Compound  Symmetry  System  Functional  Result  expt.
full-Heusler ScCo₂Sn  -  +3% biaxial strain in the (001) plane, other dimensions held  HSE06  magnetic moment per atom 0.8 μB per atom  unstrained ScCo2Sn (Fm-3m): saturation moment per atom 0.255 μB (at 4.2 or 5 K)
AgIrS2  P-3m1  -  rev-vdW-DF2  average electron effective mass 0.25 mₑ  -
TiNiCuAl  F-43m  at 8 GPa  PBEsol  atomic volume 12 Å³ per atom  -
AuGaSe2O8  C2/m  -  LDA  atomic volume 14 Å³ per atom  -